Computed values

Q: What does DFT (PBEsol) give for IrIn3 (Cmcm)?
A: The incompressibility is 103 GPa.

Task: estimate the r2SCAN meta-GGA result for ZrPtPd4 (F-43m).
Answer: incompressibility 194 GPa

Task: estimate the MACE-MPA-0 (machine-learned potential) result for trigonal BaSr₂Al₂SnO₉ (P-3m1).
Answer: incompressibility 148 GPa

Q: What does EAM (force field) give for rhombohedral CoNiAl₆ (R3m)?
A: The incompressibility is 70 GPa.

Q: What does MACE-MPA-0 (machine-learned potential) give for PdPtPTe3 (C2/m)?
A: The incompressibility is 42 GPa.

Q: What does rVV10 give for monoclinic InGa₃Se₃S (Pm)?
A: The incompressibility is 30 GPa.

Q: What does DFT (PBEsol) give for Sr2Ag2Zn (C2/m)?
A: The incompressibility is 40 GPa.

Q: What does PET-OMat-S (machine-learned potential) give for monoclinic Cd₂Zn₄STe₄Se (Cm)?
A: The incompressibility is 43 GPa.

Q: What does r2SCAN meta-GGA give for orthorhombic Ru₂Sn₃Pb (Fmm2)?
A: The incompressibility is 123 GPa.

Task: estimate the optB88-vdW result for tetragonal Zr₃Ge₂ (P4/mbm).
Answer: incompressibility 120 GPa

Task: estimate the MEAM (force field) result for Ti3Pd7 (C2/m).
Answer: incompressibility 176 GPa

Task: estimate the HSE06 hybrid DFT result for cubic ordered Mg₀.₇₅Hg₀.₂₅Se (P-43m).
Answer: incompressibility 50 GPa

Q: What does MACE-MPA-0 (machine-learned potential) give for tetragonal CaZn₂Al₂ (I4/mmm)?
A: The incompressibility is 58 GPa.

Q: What does DFT (PBEsol) give for rhombohedral MgAu₄Zn₂Al (R-3m)?
A: The incompressibility is 124 GPa.

Q: What does DFT (PBEsol) give for orthorhombic ordered Mg₀.₅Zn₀.₅Au (Immm)?
A: The incompressibility is 115 GPa.

Task: estimate the DFT (PBEsol) result for tetragonal BeCdSn₂P₄ (I-4).
Answer: incompressibility 71 GPa

Task: estimate the PET-MAD-S 1.6 (machine-learned potential) result for tetragonal SrCa₄Mg (P4/mmm).
Answer: incompressibility 17 GPa

Task: estimate the PET-MAD-S 1.6 (machine-learned potential) result for orthorhombic K₂MgH₃F (Immm).
Answer: incompressibility 28 GPa

Q: What does DFT (PBEsol) give for orthorhombic ordered Hg₀.₅Zn₀.₅Se (Pmn2₁)?
A: The incompressibility is 57 GPa.

Task: estimate the PET-OMAD-S (machine-learned potential) result for hexagonal Ti₃ZnN (P6₃/mmc).
Answer: incompressibility 136 GPa

Task: estimate the MACE-MPA-0 (machine-learned potential) result for orthorhombic Ir₄SnPb₃ (Imm2).
Answer: incompressibility 144 GPa

Q: What does DFT (PBEsol) give for tetragonal Ti₆CuRhPt₄ (I4/mmm)?
A: The incompressibility is 202 GPa.

Task: estimate the PET-OMat-S (machine-learned potential) result for Cr2HfVN4 (R3m).
Answer: incompressibility 202 GPa

Task: estimate the PET-MAD-S 1.6 (machine-learned potential) result for tetragonal Hf₂Pt₃Pd (P4mm).
Answer: incompressibility 168 GPa

Q: What does PET-OMat-S (machine-learned potential) give for trigonal Hf₂CuZn₆ (P-3m1)?
A: The incompressibility is 102 GPa.

Q: What does DFT (PBEsol) give for MgHf2Ni4Al (P-3m1)?
A: The incompressibility is 151 GPa.

Q: What does rVV10 give for monoclinic AlGaSn₂Te₂ (P2/m)?
A: The incompressibility is 28 GPa.

Q: What does PET-OMat-S+D3(BJ) (machine-learned potential) give for Zr2I2BrCl (P1)?
A: The incompressibility is 27 GPa.

Task: estimate the PET-OMat-S (machine-learned potential) result for monoclinic Sr₂SbSnP (P2₁/m).
Answer: incompressibility 30 GPa

Task: estimate the PET-MAD-S 1.6 (machine-learned potential) result for tetragonal Sc₅CuZn₄ (P4/mmm).
Answer: incompressibility 73 GPa

Q: What does DFT (PBEsol) give for trigonal PbSb₂O₆ (P-31m)?
A: The incompressibility is 102 GPa.

Task: estimate the Stillinger-Weber (force field) result for monoclinic Zn₂Hg₂S₃Se (Pm).
Answer: incompressibility 71 GPa